DFT results

Calculations on Ti2NbN3 in P-3m1 with DFT-PBEsol yield a lowest q = 0 optical phonon frequency ν_opt (minus sign if imaginary) of 167.6 cm^-1.
Calculations on In4AsP3 in P-43m with GFN1-xTB (tight binding) yield a frequency of the highest optical mode at Γ in the computed cell of 329.7 cm^-1 and a mixing enthalpy with respect to F-43m InAs and F-43m InP of -19.45 meV per atom.
Calculations on the (001) surface of MoSi in P213 (7.3 Å film) with optB86b-vdW (remark: doubtful: it includes the strain energy of another functional's geometry) yield an E_surf of 2.5 J/m².
Calculations on a neutral O interstitial defect in NaLiAsPN4 in I-4 (32-atom cell, from the pure elements) with DFT-PBEsol yield an E_form of 0.7 eV.